## Ti2MoMn3 [P4/mmm], (110) surface, 8.3 Å film
WC results
electron work function: 4.3 eV

## ZnTaTiC [R3m]
SevenNet-0 (machine-learned potential) results
remark: without LO-TO splitting
highest optical phonon frequency at Γ: 570 1/cm

## SnZnIrSr [R3m]
DFT (PBEsol) results
single-crystal elastic constant C13: 34.53 GPa
single-crystal elastic constant C33: 86.08 GPa
single-crystal elastic constant C44: 23.17 GPa
Poisson's ratio from the Hill-averaged bulk and shear moduli: 0.317
polycrystalline P-wave velocity: 3.605 km s⁻¹
aggregate shear-wave velocity V_S: 1.868 km s⁻¹

## NiTi [Pnma]
DFT (r2SCAN) results
unit-cell edge length a: 5.146 Å
unit-cell parameter b: 4.071 Å
c lattice constant: 5.098 Å